RPBE on r2SCAN+rVV10 geometries gives Pb single atom on free-standing 1H-phase MoS2 monolayer with one Nb dopant occupying one Mo site (remark: not checked against measurements) a cross-layer diffusion barrier starting at the landing site of 8.36 eV.